Simulation summary

| compound | case | functional | remark | shortest d(F–N) [Å] | mean per-bond change in bond vector at large distances from the dopants [Å] |
|---|---|---|---|---|---|
| substrate-free HfO2 film 6 cation layers thick, cut parallel to the (001) plane of the monoclinic P21/c crystal | 2×1 cell, bare, doped with 1 N for O and 1 F for O per 53 Å² cell, dopants in the middle layers | r2SCAN+rVV10 | not checked against measurements | 3.74 | 0.02 |